Calculations on Sr2CaTi2O7 [I4mm] (+1.5% shear strain between [001] and [110]) with MACE-MPA-0 (machine-learned potential) (remark: doubtful: the cells may differ in a second way, such as a distortion that only some of them made, so their differences needn't come from the stated change) yield a ΔE vs. the undeformed cell of -0.038 meV atom⁻¹ and a τ of 0.754 GPa.
With DFT-PBEsol, we obtain for NiO (nickel oxide) [#166] ((11-20) biaxial strain, ε∥ = +2.4%, ε⊥ = 0) (remark: doubtful) a ΔE vs. the undeformed cell of 14.07 meV atom⁻¹.
With SevenNet-l3i5 (machine-learned potential), we obtain for NiPdGe2 [#31] ((001) biaxial strain, ε∥ = -4.5%, ε⊥ = 0) a ΔE vs. the undeformed cell of 68.06 meV atom⁻¹ and an average in-plane stress (tensile positive) of -18.21 GPa.
With PET-OMAD-S+D3(BJ) (machine-learned potential), we obtain for ordered AlSe0.5S0.5 [#187] ((0001) biaxial strain, ε∥ = -3.6%, ε⊥ = 0) a ΔE vs. the undeformed cell of 25.02 meV atom⁻¹ and an average in-plane stress (tensile positive) of -5.449 GPa.